Computed values

clean (111) facet of Cu, reaction Ru(EtCp)2 → Ru(EtCp)* + EtCp* (Ru(EtCp)2 = bis(ethylcyclopentadienyl)ruthenium) at a full inhibitor layer of butylphosphonic acid (bound by BuPO3H2 → PC4H10O3* + ½ H2; 5.4 per nm²), less one molecule per cell,, surface cell area 1.48 nm² by optB88-vdW//r²SCAN+rVV10 (remark: not checked against measurements; a surface atom is drawn up, over an unknown barrier; from a constrained structure, not a true saddle; the inhibitors move aside, over an unknown barrier; the reference layer relaxed to a lower form) => energy of the transition state with respect to the separated reactants 2.90 eV, ΔE‡ (from the adsorbed state) 3.60 eV, ΔE$_{TS}$, inhibited minus uninhibited surface, each at its best site 3.13 eV
cubic Y$_2$O$_3$ [Ia$\bar{3}$, #206], interstitial Ru (Ru$_{i}$) by r²SCAN with HSE06 band edges (remark: a lower state may be missing; a further charge may be stable) => lowest stable defect charge state -2 e
am-SiO$_2$ with a surface concentration of 4.1 Si-CH$_3$ moieties per nm², Si atom (in a molecule with no bond to the surface; bonded to 4 O) of intact adsorbed Si(OEt)4, at a coverage of 0.69/nm² by HSE06 ΔSCF on r²SCAN+rVV10 geometries (remark: its lab check passed, but had no case like this; one small patch, and a learned potential made the glass) => silicon 2p3/2 ionisation energy referred to the adsorbate-free surface's vacuum level after calibration against a single measured line 106.92 eV, Si 2p3/2 binding energy shift relative to the substrate peak -1.18 eV
hydroxylated alpha-phase Al$_2$O$_3$ (0001) with 15.3 × 10¹⁴ bridging OH groups per cm², C atom (in C4H12N2Zr; bonded to 3 H and N; one of 4 alike) of the adsorbed product of the step O-H* + O-Zr(NMe2)3* → (O)2Zr(NMe2)2* + HNMe2 (earlier: Zr(NMe2)4 binds at O-H and loses NMe2 as HNMe2), at a coverage of 0.73/nm² by r²SCAN on r²SCAN+rVV10 geometries (remark: the product may have lower forms) => ground-state Bader charge of C 0.36 e, Bader atomic charge q(C) in the core-hole final state, hole charge counted -0.75 e, adsorbate Bader electron gain in the core-hole state (overstates charge transfer) 0.14, spread of the C 1s initial-state shifts across like atoms (highest minus lowest) 0.29 eV
amorphous In-Ga-Zn oxide (In:Ga:Zn = 4:2:3), O atom (bonded to 2 In, 1 Ga and 1 Zn; 3.74 Å from the defect) at interstitial H (charge +1; as a hydroxyl; nearest metals Ga at 2.4 Å, Zn at 2.5 Å, In at 2.5 Å, Zn at 2.7 Å and In at 2.7 Å) by r2SCAN (remark: not checked against measurements; a learned potential made the glass; without the cell's charged background, about 0.2 eV higher per unit of positive charge; with the core hole its sign may differ) => O 1s binding energy shift in the initial-state approximation, relative to the O mean in the pristine film 0.28 eV, O 1s BE shift (initial state only, same atom, defective minus pristine) -0.01 eV
gas-phase dissociation MgH(OiPr)⁻ → Mg(OiPr) + H⁻ by ωB97M-V//ωB97X-D3(BJ) (remark: not checked against measurements) => 0 K dissociation energy 2.43 eV
the gas-phase reaction WBr4 + NH3 → WBr3(NH2) + HBr by r²SCAN-D4//PBE0-D3(BJ) (remark: not checked against measurements) => enthalpy of reaction at 298 K 53.5 kJ mol⁻¹
monoclinic HfO$_2$ [P2$_1$/c, #14], Hf-site Ti (TiHf), charge -2, spin 1, about C1 symmetry, nucleus: O with 3 Hf at 2.10 to 2.18 Å and 1 Ti at 2.25 Å, 2.25 Å from the atom with the most spin by DD-PBE0 on HSE06 geometries => Fermi contact hyperfine coupling a$_{iso}$ of ¹⁷O 1.90 MHz, anisotropic ¹⁷O hyperfine coupling constant b (A∥ = a + 2b) -0.92 MHz, spin-up minus spin-down electron count in the atom's Voronoi cell 0.040 electrons
clean (0001) facet of Ru, HfCl4 adsorbed on a full inhibitor layer of HCOOH (bound by HCOOH → CHO2* + ½ H2; 7.6 per nm²), 1.57 nm² supercell, gas pressure 10 Pa by transition-state theory on rev-vdW-DF2//r²SCAN+rVV10 (remark: not checked against measurements; with estimated vibrations) => log10(equilibrium coverage) of the molecularly adsorbed species at 250 °C, as a fraction of sites and with reactions neglected -7.3
amorphous GaZnO_x (Ga/Zn = 1/2), metal with the most spin at an O vacancy (charge +1) by HSE06 on r²SCAN geometries (remark: not checked against measurements; a learned potential made the glass; this method's Ga and In couplings were 30 to 70% too small in two measured radicals; the isotropic part lacks core polarization; such forms are almost never the stable ones; some sites may ionize in a larger cell) => isotropic ⁶⁹Ga hyperfine coupling (mean over 18 sites where that is Ga) 1777 MHz, isotropic ⁶⁹Ga hyperfine coupling (lowest of 18 sites where that is Ga) 860 MHz, isotropic ⁶⁹Ga hyperfine coupling (highest of 18 sites where that is Ga) 3778 MHz, scatter (1σ) of the isotropic ⁶⁹Ga hyperfine coupling (over 18 sites where that is Ga) 681 MHz, isotropic ⁶⁹Ga hyperfine coupling (mean over the 13 sites where it's bonded to 3 O) 1730 MHz, isotropic ⁶⁹Ga hyperfine coupling (mean over the 5 sites where it's bonded to 4 O) 1899 MHz
reaction Mo(CH2CHCH2)Cp(CO)2* + H* → MoCp(CO)2* + CH3CHCH2* on Mo(321) by harmonic transition-state theory on RPBE//rev-vdW-DF2 (remark: the saddle is only one stage's, and another may be higher; a lower path, on which other bonds change too, may exist; the barrier may be far too high, as the path may not begin at the reactant's lowest pose; DFT didn't follow the whole path) => log₁₀(k$_1$/s⁻¹), forward step, per site with θ = 1 for each adsorbed reactant, T = 200 °C -2.5, log₁₀(k$_1$/s⁻¹), forward step, per site with θ = 1 for each adsorbed reactant, T = 300 °C 0.3, log₁₀(k$_1$/s⁻¹), forward step, per site with θ = 1 for each adsorbed reactant, T = 400 °C 2.3, log10 k$_b$ (s⁻¹ per site, unit coverages) at 300 °C -7.0
inward migration of atomic hydrogen at the (110) surface of rhodium, H areal density 1.6 × 10¹⁴ cm⁻², depth 0–2.15 Å → 2.15–4.3 Å, lowest-energy subsurface site in each range, w/o tunneling by RPBE + harmonic transition-state theory on rescaled rev-vdW-DF2 geometries and vibrations => decadic logarithm of the 200 °C rate coefficient in s⁻¹ 8.0, decadic logarithm of the 300 °C rate coefficient in s⁻¹ 8.9, decadic logarithm of the 400 °C rate coefficient in s⁻¹ 9.5
the gas-phase dissociation CHFCl → CHCl + F by PBE0-D3(BJ)//ωB97X-D3(BJ) (remark: not checked against measurements; a ground state's spin is unsure) => bond strength (BDE, 0 K) 5.05 eV
O vacancy in the vicinity of the a-InGaZnO$_4$/a-SiO$_2$ interface (model no. 2), 1.2 Å into the amorphous InGaZnO4 from interface 1, total charge +1, reaction: H in the O vacancy → the vacancy + H on a nearby anion by r²SCAN + transition-state theory with a kT/h prefactor (remark: one path at one site in one model; not checked against measurements) => order of magnitude, log10(k/s⁻¹), of the forward rate with zero-point vibrational energy correction at 125 °C -3.4, order of magnitude, log10(k/s⁻¹), of the forward rate with zero-point vibrational energy correction at 400 °C 3.5
an O vacancy near the interface of SiO2 on Si0.75Ge0.25(001) strained to Si, 0.1 Å into the amorphous SiO2 from interface 1, total charge 0, reaction: Si-Si + H2O → Si-OH + H-Si by r²SCAN + harmonic transition-state theory (remark: one path at one site in one model; only H's modes are counted, with one too many at the saddle; no tunnelling; not checked against measurements) => forward H/D kinetic isotope effect at 125 °C 2.5, forward H/D kinetic isotope effect at 400 °C 1.6, kinetic isotope effect on the reverse rate constant, k$_H$/k$_D$, at 125 °C 1.3, kinetic isotope effect on the reverse rate constant, k$_H$/k$_D$, at 400 °C 1.1
clean (001) surface of silicon with 2×1 periodicity, reaction GeH4(g) → GeH3* + H* (dissociative adsorption) at the two atoms of one dimer (bare Si and bare Si), 2.36 nm² supercell by transition-state theory on HSE06-D3(BJ)//r²SCAN+rVV10 (remark: r2SCAN+rVV10 missed its lab check on barriers) => log10 of the rate constant in s⁻¹ from the adsorbed state at 800 °C 10.6, log10 of the rate constant in s⁻¹ from the adsorbed state at 1000 °C 10.9
Pca2_1 Hf$_{0.5}$Zr$_{0.5}$O$_2$ (010) slab in vacuum (6 cation layers), P$_s$ along c, interleaved Hf and Zr atomic layers, double-sided H$_2$O adsorption, 2 per side per 27 Å² cell by LDA on r²SCAN+rVV10 geometries (remark: not checked against measurements) => total energy referenced to the bulk monoclinic (P21/c) crystal and isolated H$_2$O molecules at T = 0 K -74.1 meV per cation, bulk energy difference ΔE, parent phase minus monoclinic (P21/c) phase 43.3 meV per cation
amorphous InZnO_x (In/Zn = 2/1), In atom (neighbours O at 2.08, 2.13, 2.13, 2.18, 2.25 and 2.49 Å; nearest metal Zn at 3.09 Å; 5.25 Å from the defect) at an O vacancy (charge +1; the missing O was bonded to 1 In and 2 Zn; nearest metals Zn at 1.8 Å, In at 2.1 Å, Zn at 2.5 Å, In at 3.5 Å and In at 3.5 Å) by HSE06 on r²SCAN geometries (remark: a learned potential made the glass; this form is never the stable one in HSE06) => atomic s spin population ρ$_s$ in the PAW sphere 0.001 electrons, on-site p spin magnetisation within the PAW radius 0.001 electrons, net spin of d character in the atom's projector augmented-wave sphere 0.000 electrons
P21/c monoclinic ZrO$_2$ with 6.25% Gd and 3.12% Ce cation-site substitution and 1.56% compensating O-site vacancies, stress-free, Zr$_{29}$Gd$_2$CeO$_{63}$ SQS supercell, one configuration by LDA (remark: not checked against measurements) => mean high-frequency relative permittivity 5.32
β-Si3N4 [P63/m], Mn migration by the interstitial mechanism, path: the lowest for long-range travel along one line, charge 0 by r2SCAN (remark: the supercell may bias an open shell's anisotropy; a doubtful electronic state; not checked against measurements) => strain derivative of the migration barrier for biaxial strain in the (001) plane (tensile positive) -61 meV/%, lowest (signed) strain coefficient of the migration energy among orientations, under uniaxial tension along [100] -53 meV/%, upper limit over orientations of the slope of hopping barrier versus tensile strain, uniaxial loading along [100] 5 meV/%
B2 NiAl [Pm$\bar{3}$m, #221], Ni-site Ag (AgNi) by PBEsol (remark: not checked against measurements) => relaxation volume ΔV$_{rel}$ 8.0 Å³, biaxial strain coefficient of the formation energy, (001) plane, tensile strain positive -60 meV/%, strain derivative of the defect formation energy under uniaxial tension along [100] -18 meV/%
AlB2-type TiB$_2$ [P6/mmm, #191] by r²SCAN+rVV10//rev-vdW-DF2 (remark: not checked against measurements) => ΔG$_f$(200 °C), harmonic approximation -1.119 eV atom⁻¹, ΔG$_f$(300 °C), harmonic approximation -1.114 eV atom⁻¹, ΔG$_f$(400 °C), harmonic approximation -1.109 eV atom⁻¹
the aqueous equilibrium [NiCl2(H2O)4] + Cl⁻ ⇌ [NiCl3(H2O)3]⁻ + H2O by PBE0-D3(BJ)/SMD//B3LYP-D4 with no outer waters (remark: the same calculation in ωB97M-V/SMD missed its lab check; the method's mean absolute error on like measurements is 8.8 log units) => log K for binding at 25 °C 3.7
ScF$_3$(100) surface at its five-coordinated site, reaction Sc* + 3 F* + 2 HBr(g) → Sc vacancy + ScFBr2(g) + 2 HF(g) at a top Sc atom (originally bonded to 5 F), 1.62 nm² supercell by RPBE//r²SCAN+rVV10 (remark: r2SCAN+rVV10 missed its lab check on which materials etch; the vacancy's form may be peculiar to r2SCAN+rVV10) => overall reaction energy per atom removed 4.90 eV